First-principles data

GaN(0001) with every outermost Ga singly capped (NH2:NH3 = 3:1), following NH2 → Cl ligand exchange at 5.7 nm⁻² (1.05 nm² slab cell) was studied in r²SCAN+rVV10 (remark: from a provisional projection; the polar slab has an unscreened field), where its mean Cl-Ga ICOHP for added chlorine bonded to 1 Ga equals -6.13 eV and its ICOBI-derived mean bond order of Cl–Ga bonds formed by added Cl having 1 Ga in the first coordination shell equals 0.75. Within r²SCAN+rVV10, the surface formed by adsorbing HCl on bare GaAs(110) at an areal density of 2.2 nm⁻² (1.35 nm² slab cell) (remark: from a provisional projection) is found to have a mean Cl-Ga ICOHP for added chlorine bonded to 1 Ga of -6.41 eV and an ICOBI-derived mean bond order of Cl–Ga bonds formed by added Cl having 1 Ga in the first coordination shell of 0.86.